{"formula": "amorphous In-Ga-Zn oxide (In:Ga:Zn = 5:1:3)", "case": "In atom (with a share of the trapped electrons; neighbours O at 2.22, 2.27, 2.29, 2.31 and 2.31 Å; nearest metal Zn at 2.68 Å; 4.77 Å from the defect) at interstitial H (charge -1; as a hydroxyl; nearest metals Zn at 2.4 Å, Zn at 2.4 Å, In at 2.7 Å, In at 2.7 Å and Ga at 2.7 Å)", "xc": "r2SCAN meta-GGA", "remark": "a learned potential made the glass; it may ionize in a larger cell; metals trap two of the electrons, and in HSE06 such forms are almost never as stable as charge +1", "gain of s electrons in the atom's sphere (relative to the same atom without the defect)": 0.11}
{"formula": "zinc-blende SiGe", "sg": "F-43m", "case": "B on Ge's site next to a vacancy of Si, an ordered alloy, charge -1, spin 1, about C3v symmetry, nucleus: Ge with 4 Si at 2.40 to 2.41 Å, 4.08 Å from the atom with the most spin, mean of 3 alike", "xc": "HSE06 hybrid DFT", "remark": "the ground state is unsure", "net spin on the atom (in its Voronoi cell) [electrons]": 0.025, "net s spin on the atom (in its PAW sphere) [electrons]": 0.003, "net p spin on the atom (in its PAW sphere) [electrons]": 0.014, "net d spin on the atom (in its PAW sphere) [electrons]": 0.001}
{"formula": "non-crystalline In–Ga–Zn oxide with [In]:[Ga]:[Zn] = 1:1:4", "case": "Zn atom (bonded to 5 O; 2.49 Å from the defect) at interstitial H (charge +1; as a hydroxyl; nearest metals In at 2.5 Å, Zn at 2.5 Å, Zn at 2.5 Å, Zn at 2.7 Å and In at 2.8 Å)", "xc": "r2SCAN meta-GGA", "remark": "such values missed their lab check; a learned potential made the glass; includes a lasting rearrangement of the glass", "quadrupole coupling C_Q of ⁶⁷Zn [MHz]": 17.3, "field-gradient asymmetry η": 0.15}
{"formula": "hafnium-doped wurtzite GaN (6.25% of the cation sites) with 2.08% compensating cation vacancies", "case": "fully relaxed, single Ga44Hf3N48 SQS", "xc": "HSE06 on r2SCAN+rVV10 geometries", "remark": "this method missed its lab check", "calculated band gap (counting any defect levels) [eV]": 2.2}
{"formula": "non-crystalline In–Ga–Zn oxide with [In]:[Ga]:[Zn] = 3:2:1", "case": "O atom (bonded to 3 In and 1 Zn; 2.34 Å from the defect) at an O vacancy holding one H (charge -1; as H on metal; the missing O was bonded to 3 In and 1 Ga; nearest metals Ga at 1.6 Å, In at 1.7 Å, In at 2.3 Å, In at 2.5 Å and Ga at 3.7 Å)", "xc": "r2SCAN meta-GGA", "remark": "such values missed their lab check; a learned potential made the glass; it may ionize in a larger cell; metals trap two of the electrons, and in HSE06 such forms are almost never as stable as charge +1; the sign means little, as η is near 1", "quadrupole coupling C_Q of ¹⁷O [MHz]": 3.83, "field-gradient asymmetry η": 0.90}
{"formula": "gas-phase dissociative electron attachment e⁻ + Sb(NMe2)2 → Sb(NMe2) + NMe2⁻", "xc": "ωB97M-V//ωB97X-D3(BJ)", "remark": "not checked against measurements; a ground state's spin is unsure", "thermochemical threshold energy at 0 K [eV]": 1.60}
{"formula": "wurtzite-type AlN with magnesium substituted on 16.7% and tantalum on 8.33% of the cation sites", "case": "(0001) film, biaxial strain ε = +3%, one Al36Mg8Ta4N48 quasirandom cell, lowest-lying unconstrained +P to −P path found, 48 f.u.", "xc": "r2SCAN+rVV10", "volume per cation site (at the transition state) [Å³]": 22.63, "c/a ratio (at the transition state)": 1.487, "calculated band gap (at the transition state) [eV]": 2.4}
{"formula": "a-Si3N4 slab terminated by NH2 (4.3 nm⁻²) and NH (4.3 nm⁻²)", "case": "reaction N-H* + CoCp2 → N-Co(C5H5)* + CpH (CoCp2 = bis(cyclopentadienyl)cobalt), 1.16 nm² periodic slab model", "xc": "optB88-vdW//r2SCAN+rVV10", "remark": "not checked against measurements; its edge-sharing tetrahedra may be unusually reactive; its electronic state is in doubt; one patch of a glass that a learned potential made; the slab has a lower form", "reaction energy (from the separated reactants to the separated products) [eV]": 1.47, "desorption energy of the gaseous product [eV]": 1.89}
{"formula": "adsorbate-free Ru (0001) facet", "case": "Si atom (bonded to N and 3 C) of intact adsorbed SiMe3(NMe2), areal coverage of 0.99 per square nanometer", "xc": "r2SCAN on r2SCAN+rVV10 geometries", "Bader charge of Si (ground state) [e]": 2.84}
{"formula": "gas-phase dissociative electron attachment e⁻ + Zn(OH)(acac) → Zn(acac)⁻ + OH", "case": "acac: acetylacetonato", "xc": "ωB97M-V//ωB97X-D3(BJ)", "remark": "not checked against measurements", "thermochemical threshold energy at 0 K [eV]": 2.82}
{"formula": "the reaction hfac* + N2H4* → Hhfac* + NH2NH* on Rh(111)", "case": "Hhfac: hexafluoroacetylacetone (enol), hfac: hexafluoroacetylacetonate", "xc": "harmonic transition-state theory on optB88-vdW//rev-vdW-DF2", "remark": "the same calculation in rev-vdW-DF2 missed its lab check on barriers; the saddle has no imaginary mode on a rigid slab", "log10 of the backward rate constant in s⁻¹ (300 °C, per site at unit coverages)": 11.3}
{"formula": "supported Sn_4 cluster on bare c-TaN(100) with a distorted substrate", "case": "no reaction with the surface", "xc": "r2SCAN+rVV10", "remark": "this method missed its lab check; the slab's magnetism may be an artefact; a soft, vacancy-free slab, unlike the real crystal", "energy of the heaped or upright form less the flat-lying form [eV]": 0.43}
{"formula": "Al on the Rh site at the coincidence interface between RhAl(110) and O-terminated α-quartz SiO2(0001)", "case": "one antisite atom per 1.25 nm², 10:6 coincidence of surface cells, 0° rotation, SiO2 strained by 0.9% and -1.1%", "xc": "r2SCAN meta-GGA", "remark": "not checked against measurements; an idealized interface, with no sites tried inside the SiO2; the partner has distorted; the conductor would break within itself first; the fracture surfaces are metastable; the bare oxygen-rich face may have a lower form", "free-surface segregation energy from a substitutional site in bulk RhAl (negative if bound) (antisite atom on the RhAl fracture surface) [eV]": -4.81}
{"formula": "the aqueous cleavage of the Si-O bond of Si(OSiH3)F2-OSiH3 (a cluster model of SiO2) by acid hydrolysis with H3O⁺", "case": "3 further explicit waters, etchant at 1 mol/L, associative path", "xc": "B3LYP-D4/C-PCM", "remark": "this method missed its lab check; probably too high, as the hydronium must stay beside the bond", "Gibbs energy rise at 25 °C (between the two points that set ωB97M-V's barrier) [kJ/mol]": 82.2}
{"formula": "InGaZnO4 with an amorphous structure", "case": "In atom (bonded to 6 O at 2.16 to 2.23 Å), defect-free, melt-quenched sample 2", "xc": "HSE06 on r2SCAN geometries", "remark": "such values missed their lab check, which had only other elements; a learned potential made the glass; the sign means little, as η is near 1", "quadrupole coupling C_Q of ¹¹⁵In [MHz]": 78}
{"formula": "CrBa3N3", "sg": "P6_3/m", "case": "crystal structure from r2SCAN", "xc": "r2SCAN + Boltzmann transport with a constant relaxation time", "remark": "this method missed its lab check on Hall coefficients for a constant mean free path; the structure isn't fully relaxed; a component's sign depends on the scattering that is assumed; so anisotropic that a polycrystal's value can lie far from the mean; numerically unsure, as it hardly conducts in one direction", "ordinary weak-field Hall coefficient at 295 K (negative if electron-like) (field along a) [×10⁻¹⁰ m³/C]": 13.7, "ordinary weak-field Hall coefficient at 295 K (negative if electron-like) (field along c) [×10⁻¹⁰ m³/C]": 547, "ordinary weak-field Hall coefficient at 295 K (negative if electron-like) (averaged over directions) [×10⁻¹⁰ m³/C]": 191}